Calculated properties

When wurtzite AlAs (P63mc, hexagonal) (-1% strain applied along the [0001] axis) is calculated with PBEsol+D3 (remark: doubtful), the m_e* is 0.30 mₑ. As measured, unstrained AlAs (zinc blende, F-43m) has an electron mass of 0.71 m_e (density-of-states). When 2H-CuO2Y (P63/mmc, hexagonal) ((10-10) in-plane biaxial strain of +2.4%, no out-of-plane cell relaxation) is calculated with r2SCAN, the m_e* is 0.71 mₑ. We ran MGGAC on Ba2ZnO3 (barium zinc oxide) (Immm, orthorhombic) (+1% strain applied along the [100] axis) and found that its m_e* is 0.63 mₑ. We ran r²SCAN+D3(BJ) on C3H20N4O10 (Fmm2, orthorhombic) (external pressure of 4 GPa) and found that its m_e* is 0.64 mₑ. When SrBaO4 (strontium barium oxide) (C2/m, monoclinic) is calculated with PBEsol, the m_e* is 0.58 mₑ. When HfS2Se4Sn2 (P3m1, trigonal) is calculated with vdW-DF2, the m_e* is 0.51 mₑ. We ran HSE06 on Ag3Cd2PO6 (C2/m) and found that its m_e* is 0.35 mₑ. We ran HSE06 on MgPbP2 (magnesium lead phosphide) (I-42d, tetragonal) and found that its m_e* is 0.11 mₑ. We ran r²SCAN+D3(BJ)-ATM on hexachlorobenzene (C6Cl6) and found that its m_e* is 0.80 mₑ. When BeCd7S6Se2 (P3m1, trigonal) is calculated with TPSS, the m_e* is 0.15 mₑ. When Cs2KCrBrCl5 (I4mm) is calculated with PBEsol, the m_e* is 1.09 mₑ. When CCl4 (Cmc21, orthorhombic) is calculated with HSE06+D3, the m_e* is 2.98 mₑ.